First-principles data

According to r2SCAN meta-GGA, PtI2 (Pnnm) has a net magnetic moment of 0.00 μB/atom. At the HSE06 hybrid DFT level, Lu3Cu6ScIn2O12 (C2/m) shows a lattice thermal conductivity along a at 300 K by the Boltzmann equation in HSE06 of 12.37 W/(m K), a lattice thermal conductivity along b at 300 K by the Boltzmann equation in HSE06 of 13.89 W/(m K), a lattice thermal conductivity along c at 300 K by the Boltzmann equation in HSE06 of 18.07 W/(m K), a free path beyond which half of the heat is carried at 300 K by the Boltzmann equation in HSE06 of 171.0 nm, a mean lattice thermal conductivity with one isotope of each element at 300 K by the Boltzmann equation in HSE06 of 14.84 W/(m K) and a share of the heat-carrying phonons' scattering that is by four-phonon collisions at 300 K by the Boltzmann equation in HSE06 of 9.0 %.